formula, space group, case, theory, remark, result
hexagonal VSi2, P6222, "free-standing [2-1-10] nanowire (d = 0.79 nm), V6Si12 per period, 18 atoms in total", DFT-r2SCAN, "partly reconstructed from the ideal cut; magnetic here, unlike the bulk, perhaps spuriously", mean relative bond-length change Δd/d0 on relaxing the ideal bulk-truncated structure -1.1 %; maximum internuclear distance across the wire 6.9 Å
gas-phase dissociation InCl(OMe) → In(OMe) + Cl, -, -, B2GP-PLYP-D3(BJ)//ωB97X-D3(BJ), not checked against measurements, BDE at 0 K 1.91 eV
reaction Mo(N(CH3)2)2* + H* → Mo(N(CH3)2)* + HN(CH3)2* on Mo/N-terminated β-Mo2N(001), -, -, harmonic transition-state theory on rev-vdW-DF2, "this method missed its lab check on barriers; the saddle is only one stage's, and another may be higher; DFT didn't follow the whole path", "log10 of the forward rate coefficient in s⁻¹ per surface site at 200 °C, for unit coverages of the reactants -5.2; log10 of the forward rate coefficient in s⁻¹ per surface site at 300 °C, for unit coverages of the reactants -2.0; log10 of the forward rate coefficient in s⁻¹ per surface site at 400 °C, for unit coverages of the reactants 0.3; log₁₀(k_−1/s⁻¹), reverse step, per site with θ = 1 for each reacting adsorbate, T = 300 °C 7.9"
gas-phase dissociative electron attachment e⁻ + ZnF(acac) → ZnF + acac⁻, -, acac: acetylacetonato, B2GP-PLYP-D3(BJ)//ωB97X-D3(BJ), not checked against measurements, 0 K thermochemical threshold energy 1.38 eV
α-Si3N4, P31c, "Re on the Si site (Re_Si), at the 6c position, 4 × N at ⟨d⟩ = 1.74 Å", DFT-HSE06, "spin-orbit coupling matters here, and is left out; less sure for a partly filled d or f shell; a charge may not be stable; an unsure finite-size correction; the carriers may be the host's own; the host's gap may be too narrow", transition level (4−/5−) above Ev 6.06 eV; transition level (4−/5−) below Ec 0.07 eV
the reaction CCN* → C2* + N* on Si-terminated TaSi2(10-12), -, -, r2SCAN+rVV10//rev-vdW-DF2, the same calculation in rev-vdW-DF2 missed its lab check; the surface itself rearranges, activation energy from the adsorbed reactant 1.33 eV
amorphous InGaZnO4 cooled from the melt at 3 K/ps, -, "O vacancy holding one H (charge 0; as H on metal; the missing O was bonded to 2 In, 1 Ga and 1 Zn; nearest metals Zn at 1.9 Å, Ga at 1.9 Å, In at 2.0 Å, In at 2.4 Å and Zn at 3.2 Å)", LAK on r2SCAN geometries, not checked against measurements; a learned potential made the glass; it may ionize in a larger cell; this form is never the stable one in HSE06, "square root of the second central moment of the full EPR spectrum due to In, Ga and H hyperfine interactions 157.8 mT; square root of the second central moment of the full EPR spectrum due to In, Ga and H hyperfine interactions without the nucleus contributing most 55.0 mT; spin participation ratio (as a fraction of a cell of about 170 atoms) 0.049"
amorphous HfO2 with 6.7 OH/nm², -, "reaction O-H* + HfCl4 → O-HfCl3* + HCl at a full inhibitor layer of acetylacetone (enol) (bound by Hacac + OH* → C5H7O2* + H2O; 3.3 per nm²), surface cell area 1.19 nm², p = 10 Pa", transition-state theory on HSE06-D3(BJ)//r2SCAN+rVV10, "not checked against measurements; from a constrained structure, not a true saddle; one patch of a glass that a learned potential made; the top may be a constrained point on the way into the layer; with estimated vibrations", log10 of the rate constant from the adsorbed state in s⁻¹ at 250 °C 7.4
the gas-phase addition MoOCl4 + HCl → Mo(OH)Cl5, -, -, ωB97M-V//ωB97X-D3(BJ), not checked against measurements, "ΔrH(298 K) 93.1 kJ mol⁻¹; reaction Gibbs free energy (T = 100 °C, p = 1 bar) 143.3 kJ mol⁻¹; reaction Gibbs free energy (T = 200 °C, p = 1 bar) 157.0 kJ mol⁻¹; reaction Gibbs free energy (T = 300 °C, p = 1 bar) 170.6 kJ mol⁻¹; reaction Gibbs free energy (T = 400 °C, p = 1 bar) 184.2 kJ mol⁻¹"
"3-atom Cu cluster on bare Si0.5Ge0.5(100), with buckled dimers (p(2×2))", -, unreacted with the surface, rev-vdW-DF2, the same calculation in r2SCAN+rVV10 missed its lab check; may include a change of the surface itself; an atom lies within the surface, energy of the heaped or upright form less the flat-lying form 0.13 eV
gaseous TaCl(OH)⁺, -, "triplet, cation of: chloro(hydroxo)tantalum", ωB97X-D3(BJ), -, "harmonic vibrational wavenumber (mode 1 of 6, in increasing order) 110 cm⁻¹; harmonic vibrational wavenumber (mode 2 of 6, in increasing order) 459 cm⁻¹; harmonic vibrational wavenumber (mode 3 of 6, in increasing order) 468 cm⁻¹; harmonic vibrational wavenumber (mode 4 of 6, in increasing order) 509 cm⁻¹; harmonic vibrational wavenumber (mode 5 of 6, in increasing order) 842 cm⁻¹; harmonic vibrational wavenumber (mode 6 of 6, in increasing order) 3850 cm⁻¹"
(0001) surface of graphite, -, "one impact of a neutral 48 eV Ar atom, incident along the normal, aimed at a point 0.1 Å from the middle of the widest gap between the top atoms, on a line that passes 1.32 Å from C at the top and 1.36 Å from C at the top, slab at 0 K, at the moment of the greatest force on the projectile", DFT-r2SCAN, "not checked against measurements; one trajectory, not a mean", "relative potential energy (reference: substrate at rest, projectile far from the surface) 22.14 eV"
wurtzite AlN, P63mc, "O on N's site next to a vacancy of Al, charge 0, spin 1, about Cs symmetry, nucleus: Al with 4 N at 1.87 to 1.89 Å, 1.87 Å from the atom with the most spin, mean of 2 alike, the higher in isotropic coupling's size of 2 such", PBEsol on HSE06 geometries, -, ²⁷Al nuclear quadrupole coupling constant (NQCC) 2.58 MHz; net spin within the atom's Voronoi cell 0.002 electrons
reaction Ni(Cp)* → Ni* + (Cp)* on Al/Ni-terminated NiAl(110) precovered with 12.8 Al per nm², -, simulation cell of 0.94 nm² in the surface plane, r2SCAN+rVV10//rev-vdW-DF2, this method puts whole depositions too far uphill; the surface itself rearranges, "energy change of the surface reaction, each species adsorbed on its own -0.03 eV"
isolated neutral Na–La atom pair, -, "screened-to-unscreened ratio of the internuclear potential, for the lowest state found", scalar-relativistic r2SCAN, not checked against measurements, screening function of the repulsive pair potential at 0.5 Å 0.0633; screening function of the repulsive pair potential at 0.6 Å 0.0447; screening function of the repulsive pair potential at 0.7 Å 0.0316; screening function of the repulsive pair potential at 0.8 Å 0.0221
tBuOH adsorbed on bare α-Al2O3(0001), -, "coverage 0.73 × 10¹⁴ cm⁻², molecular state", r2SCAN+rVV10, -, "E_def,surf 0.32 eV; E_def(adsorbate) 0.07 eV; adsorbate-slab interaction energy, excluding deformation energies -2.27 eV; nonlocal dispersion contribution to the adsorption energy -0.31 eV"
"amorphous SiO2 with 4.1 OH per nm², carrying the product of O-H* + Mo(C6H6)2 → O-Mo(C6H6)(C6H6·H)*", -, "reaction Mo(C6H6)(C6H6·H)* + H2 → MoH(C6H6)(C6H6·H)* + H* (with that H on an atom that held the fragment, and then MoC12H14 leaves to the gas), surface cell area 1.45 nm², p = 10 Pa", transition-state theory on r2SCAN+rVV10, not checked against measurements; a lower path may exist; an upper limit; one patch of a glass that a learned potential made; the precursor's own reaction is doubtful; the slab has a lower form; with estimated vibrations, "log10 of the net rate per site in s⁻¹ at 150 °C, ignoring competing reactions -5.4; log10 of the net rate per site in s⁻¹ at 250 °C, ignoring competing reactions -3.1; log10 of the net rate per site in s⁻¹ at 350 °C, ignoring competing reactions -1.9; log10 of the net rate per site in s⁻¹ at 450 °C, ignoring competing reactions -1.2"
fluorinated silicate glass (SiOF) containing 7 at.% F (Si36F8O68 cell), -, one He atom, rev-vdW-DF2 on r2SCAN+rVV10 geometries, not checked against measurements; the glass is a bond-switching model, "median permeation barrier over 5 cells (highest point on the lowest-barrier path through the glass, relative to the free gas) 0.16 eV; activation energy for diffusion, from the most stable site to the top of the easiest path through the glass (median of 5 cells) 0.22 eV"
reaction [Ga(H2O)6]³⁺ + NH3 ⇌ [Ga(NH3)(H2O)5]³⁺ + H2O in aqueous solution, -, -, r2SCAN-D4/SMD//B3LYP-D4 with 12 explicit outer waters, the same calculation in ωB97M-V/SMD missed its lab check; the method's mean absolute error on like measurements is 1.9 log units, base-10 logarithm of the binding constant K at 25 °C 4.4
isolated neutral H–Lu atom pair, -, "spin treatment: unrestricted, state: lowest found", scalar-relativistic MP2, unlike r2SCAN's, Nα − Nβ at R = 0.45 Å 0.00; Nα − Nβ at R = 0.5 Å 0.00
cubic Au, Fm-3m, substitutional W atom (W_Au), RPBE, -, m_loc (solute) 1.3 μB; defect-induced magnetic moment change ΔM 2.1 μB
bare Ir(111) surface, -, "C atom (in C3H9Si; bonded to 3 H and Si; one of 3 alike) of reacted SiMe3Cl (split into C3H9Si (on Ir) and Cl (on Ir)), θ = 0.98 nm⁻²", r2SCAN+rVV10, other products may be lower, minimum bond distance r_min(C–H) 1.09 Å; distance from C to its farthest bonded H neighbor 1.10 Å; carbon–silicon bond length 1.88 Å; z − z(top heavy atom of the adsorbate-free surface) 3.2 Å
cubic AlAs, F-43m, "(111) intrinsic stacking fault, stretched by 3% perpendicular to the plane, with the work term for that constant stress included, periodic images 47 Å apart", DFT-r2SCAN, not checked against measurements; a shift away from the gap comes only from the repetition, calculated band-gap shrinkage -0.012 eV; ΔE_VBM (E_VBM minus that of the perfect crystal) 0.020 eV; E_CBM − E_CBM(perfect crystal) 0.032 eV
Σ21 (4-21)[11-2] symmetric tilt grain boundary in rock-salt HfN, -, -, PBEsol + Landauer transport, the same calculation in r2SCAN missed its lab check on pure metals' clean boundaries, specific resistance 1.63 fΩ m²; mean electron reflection probability 65.1 %; Landauer conductance per unit cross-sectional area 0.3989 ×10¹⁵ S/m²
"NH(ads) on RhAl(110), mixed Al–Rh termination", -, simulation cell of 1.01 nm² in the surface plane, rev-vdW-DF2, not checked against measurements, "ΔEf per adsorbate at 1.0 nm^-2 vs. NH3(g) and H2(g), mean -0.24 eV; ΔEf per adsorbate at 4.0 nm^-2 vs. NH3(g) and H2(g), mean -0.24 eV; ΔEf per adsorbate at 5.9 nm^-2 vs. NH3(g) and H2(g), mean -0.20 eV; ΔEf per adsorbate at 7.9 nm^-2 vs. NH3(g) and H2(g), mean -0.10 eV"
gas-phase reaction Ti(NMe2)3(SMe) → Ti(NMe2)3 + SMe, -, -, ωB97M-V//PBE0-D3(BJ), "not checked against measurements; unsure, as CCSD(T) disagrees", "bond dissociation enthalpy, ΔH_298 313.9 kJ mol⁻¹; G(products) − G(reactants) at 298 K and 1 bar 265 kJ mol⁻¹; G(products) − G(reactants) at 500 K and 1 bar 230 kJ mol⁻¹; G(products) − G(reactants) at 700 K and 1 bar 195 kJ mol⁻¹"
reactant complex of the gas-phase abstraction Ru(C2H5)Cp(CO)2 + CH3 → Ru(C2H4)Cp(CO)2 + CH4, -, multiplicity = 2, ωB97X-D3(BJ), -, "entropy minus the summed entropies of the isolated reactants, all at 1 bar and 298 K -97.5 J/(mol K); Hirshfeld charge of the first reactant fragment -0.01 e; fragment spin population of reactant 1 0.04"
amorphous GaZnO_x (Ga/Zn = 1/5), -, "O atom (bonded to 1 Ga and 2 Zn at 1.84 to 1.95 Å), pristine structure from quench run 1", LAK on r2SCAN geometries, "such values missed their lab check; a learned potential made the glass; the sign means little, as η is near 1", oxygen-17 quadrupolar coupling C_Q -3.69 MHz
gaseous SbHCl⁺, -, "singlet, cation of: chlorohydridoantimony", ωB97X-D3(BJ), -, Sb–H distance 1.704 Å; Sb–Cl distance 2.234 Å; angle Cl-Sb-H 94 °
"La,Ga-codoped polar orthorhombic (Pca2_1) Hf0.5Zr0.5O2 with La on 3.12% and Ga on 3.12% of the cation sites and compensating vacancies on 1.56% of the O sites", -, "stress-free, one Hf15Zr15LaGaO63 SQS, homogeneous ferroelectric reversal, oxygen shifting across the cation planes via the Pbcm phase", HSE06 on r2SCAN+rVV10 geometries, -, calculated energy band gap (at the transition state) 5.12 eV
"Si-doped layered hexagonal AlN with charge-compensating cation vacancies (Si on 6.25%, vacancies on 2.08% of cation sites), layers held flat", -, "no applied stress, one SQS realization with cell contents Al44Si3N48", r2SCAN+rVV10, -, average Bader charge of Al 2.53 e; average Bader charge of Si 3.16 e; average Bader charge of N -2.52 e
aqueous cleavage of the Si-O bond of SiF3-OAs(OH)2 (a cluster model of arsenic-doped oxide) by F⁻, -, "3 additional explicit H₂O, etchant at 1 mol L⁻¹, associative reaction path", ωB97M-V/C-PCM//B3LYP-D4, this method missed its lab check, Gibbs free energy of activation ΔG‡ at 25 °C for the greatest climb from the reactants or any previously reached minimum 46.2 kJ mol⁻¹; base-10 logarithm of the per-bond Eyring rate in s⁻¹ at 25 °C and an etchant concentration of 1 mol L⁻¹ 4.7